Computed values

When YAlN2 [P3m1] is calculated with DFT (LDA) (remark: doubtful: it includes the strain energy of another functional's geometry), the formation enthalpy is -1.5 eV/atom.
When SrLaPd2Sb2 [P-3m1] is calculated with DFT-r2SCAN, the formation enthalpy is -1.2 eV/atom.